DFT results

According to r2SCAN, MnP-type NiSi with Mn substituted on Ni sites at the (111) twin boundary (solute on the Ni site 1.6 Å away from the interface plane, boundary area of 1.14 nm² per solute atom) (remark: not checked against measurements) has a segregation energy from substitutional solution in the NiSi bulk (negative when the solute is bound) of -0.03 eV.